When monoclinic Ba3BiO5 [C2] is calculated with HSE, the calculated minimum direct energy gap is 1.69 eV and the calculated SOC-corrected band gap is 0.73 eV.
We ran r²SCAN on the (11-22) surface of Sc2Ti6TaN9 [P-31m] and found that its surface formation energy is 1.47 J/m².
When Hf12Be4PbSi8Te4 [C2/m] is calculated with r²SCAN+rVV10, the formation energy is -0.75 eV per atom.
When cubic TiVMnFe (1 1 0) [F-43m] is calculated with r²SCAN, the surface formation energy is 2.14 J/m².
We ran HSE on Ruddlesden-Popper barium orthostannate [I4/mmm] and found that its calculated bandgap is 4.36 eV.
We ran r²SCAN+rVV10 on the (121) surface of Rh4AgIn5 [P4/m] and found that its workfunction is 4.69 eV.
When ReI3 [C2/m] is calculated with r²SCAN+rVV10, the elastic shear modulus is 6 GPa and the modulus of elasticity in tension is 15 GPa.
When ZnAl2SnAs4 [I-4] is calculated with r²SCAN, the incompressibility is 69 GPa.
We ran r²SCAN+rVV10 on CoGeSe [P21/c] and found that its incompressibility is 129 GPa.
When the (21-1) surface of SrCdB2O5 [P21/c] is calculated with r²SCAN, the surface formation energy is 0.57 J/m².
We ran r²SCAN on tetragonal CaCdBe(SeO4)F4 [I-4m2] and found that its V/N is 12.8 Å3/atom.
When cubic PdAl2 [Fm-3m] is calculated with r²SCAN, the V/N is 17.1 Å3/atom.